First-principles data

formula  system  method  remark  surface segregation energy from a substitutional site in bulk Mo, solute at its most stable site on either fracture surface (negative if bound) [eV]
Ru-doped Σ9 (221)[1-10] symmetric tilt grain boundary in bcc Mo  solute concentration at the boundary of 1 atom/0.89 nm²  DFT (r2SCAN)  not checked against measurements  -0.86